- MoO$_2$Br$_2$(ads) → MoOBr$_2$(ads) + O(ads) on Mo(321) at a H precoverage of 10.8 nm⁻², 1.11 nm² cell: rev-vdW-DF2 (remark: this method missed its lab check on clean surfaces' barriers; it may split as it lands; a ligand has nearly left the adsorbed molecule; further bonds break past the saddle) intrinsic activation energy of the surface step, from the adsorbed reactant 0.50 eV
- normal spinel magnesium aluminate, interstitial ruthenium: DD-RSH-CAM (remark: a lower state may be missing; the carriers may be the host's own; a charge may not be stable; this method missed its lab check) highest stable defect charge state 5 e
- CH$_3$CHCHC* dissociating to CH$_3$CCHC* + H* on Al/Cu-terminated θ-CuAl$_2$(101): RPBE//rev-vdW-DF2 (remark: not checked against measurements) ΔE$_{rxn}$ (species adsorbed separately) 0.19 eV
- diamond-cubic Ge (Fd-3m), In on Ge's site next to P on Ge's site, at the measured lattice, charge 0, C3v symmetry: DFT-PBEsol ⟨d(P–Ge)⟩ (defect P, 3 neighbors, 64-site cell, 1 k-point) 2.389 Å